Calculated properties

Calculations on ordered AlSb<sub>0.25</sub>As<sub>0.75</sub> in #215 (+1.5% biaxial strain in the (001) plane) with PET-MAD-S 1.6 (machine-learned potential) yield a volume per atom of 24.9 Å³/atom.